Within TASK, a neutral vacancy on the oxygen sublattice (2-fold site) in a sheet of HfMo2O8 (supercell of 33 atoms) is found to have an electron affinity of 4.93 eV.